Crystal, Method, Remark, Result
CH3CC adsorbed on Al-terminated θ-CuAl2(001), rev-vdW-DF2, the surface itself rearranges, shortest C–Al bond length between adsorbate and surface 2.00 Å; longest C-C bond length in the adsorbate 1.51 Å; C–H bond length in the adsorbate 1.10 Å
CH3CHCHC(CH3)O/RuAl(100) (Al-terminated), rev-vdW-DF2, -, shortest C–Al bond length between adsorbate and surface 2.06 Å; shortest O–Al bond length between adsorbate and surface 1.83 Å; longest C-C bond length in the adsorbate 1.53 Å; C–O bond length in the adsorbate 1.33 Å